| compound | symmetry | case | method | result |
|---|---|---|---|---|
| B2 FeSi | - | Sb_Si, substituted fraction x = 1/16 | r²SCAN+SOC | ΔE_sub 4.18 eV |
| (001) LiVSi2O6 surface | C2/c, monoclinic | 9.9 Å thick | r2SCAN | E_vac − E_VBM 5.43 eV |